DFT results

Calculations on V2Cr2MgS8 [Imm2] with r²SCAN yield an elastic constant C44 of 37.1 GPa, an elastic constant C55 of 20.2 GPa and an elastic constant C66 of 18.9 GPa.
Calculations on Sc3Zr2Zn [P4/mmm] with r²SCAN yield a resistivity–mean free path product along the worst axis of 55.3 ×10⁻¹⁶ Ω m².
Calculations on AlGa2Ta [I-4m2] with r²SCAN yield a tantalum 5d occupation number per atom of 4.4, a centroid of the occupied Ta 5d PDOS (EF = 0) of -2.80 eV, a gallium 4s occupation number per atom of 1.0, a centroid of the occupied Ga 4s PDOS (EF = 0) of -7.32 eV, a gallium 4p occupation number per atom of 2.1 and a centroid of the occupied Ga 4p PDOS (EF = 0) of -4.62 eV.
Calculations on ZnPd3La2Si4 [P-4m2] with r²SCAN yield a modulus of the zinc nuclear quadrupole coupling e²Qq/h of 8.27 MHz and a max. NQR freq. (Zn) of 2.48 MHz.
With r²SCAN, we obtain for Sn4Ti3Sc2 [P21/c] a scandium 3d occupation number per atom of 1.9, a centroid of the occupied Sc 3d PDOS (EF = 0) of -1.66 eV, a titanium 3d occupation number per atom of 2.9, a centroid of the occupied Ti 3d PDOS (EF = 0) of -1.42 eV, a tin 5s occupation number per atom of 1.4 and a centroid of the occupied Sn 5s PDOS (EF = 0) of -7.86 eV.
Calculations on NiRb3O3 [C2/m] with r²SCAN+U yield a maximum spin moment within an atomic sphere of 1.84 μB.
With r²SCAN, we obtain for Pd4NbMg [C2/m] a mean atoms-in-molecules (AIM) basin volume for Mg of 5.5 Å3, a mean atoms-in-molecules (AIM) basin volume for Nb of 13.5 Å3 and a mean atoms-in-molecules (AIM) basin volume for Pd of 18.6 Å3.
Calculations on Sc13Mg3 [Amm2] with r²SCAN yield a volume of 25 A^3/atom.
With r²SCAN, we obtain for CoNiPt6 [P4/mmm] an unscreened plasma energy of the conduction electrons of 5.98 eV, a minimum unscreened plasma energy over polarizations of 5.78 eV, a plasmonic FOM (−Re ε/Im ε) at 633 nm of 0.60, a solar absorptance at zero transmittance of 25 %, a visible transmittance T_vis at a film thickness of 10 nm of 15 % and a width of the hyperbolic region of 0.00 eV.
Calculations on SnPdNi [P21/m] with r²SCAN yield a density of states at the Fermi energy including spin-orbit interaction of 0.42 per eV per atom.
Calculations on Li2B6O9F2 [Cc] with r²SCAN yield an E(VB) − E(VB−1) of 0.00 eV.
With r²SCAN, we obtain for Ga2InNi9 [P4/mmm] an optical absorption per unit volume of a small spherical particle in water between 400 and 700 nm of 19 μm²/μm³ and an optical absorption per unit volume of a small spherical particle in water between 700 and 1350 nm of 3.1 μm²/μm³.